When bis(cyclopentadienyl)ruthenium adsorbed on a full inhibitor layer of (dimethylamino)trimethylsilane (bound by SiMe3(NMe2) + H* → SiC3H9* + C2H7N; 2.8 per nm²) on amorphous SiO₂ with 4.1 OH per 100 Å² of surface (1.45 nm² cell) is calculated with transition-state theory on optB88-vdW//r2SCAN+rVV10 (remark: not checked against measurements; one patch of a glass that a learned potential made; the slab has a lower form; with estimated vibrations), the Arrhenius activation energy for molecular desorption (250 °C) is 0.60 eV, the log10[k_des,mol (s⁻¹)] at 150 °C is 9.1, the log10[k_des,mol (s⁻¹)] at 250 °C is 10.5 and the log10[k_des,mol (s⁻¹)] at 350 °C is 11.4.